crystal & symmetry & system & method & remark & result \\
\hline
TaW7 & Pm-3 & manganese incorporated on the tungsten sublattice (14-fold site), Mn doping level: 1.79% & HSE06 & doubtful & DOS within ~0.4 eV of EF 0.391 states/eV per atom \\
TiV2MoN4 & P3m1 & tungsten incorporated on the molybdenum sublattice, site fraction 1/4 & r2SCAN & - & substitution energy E_sub 0.12 eV \\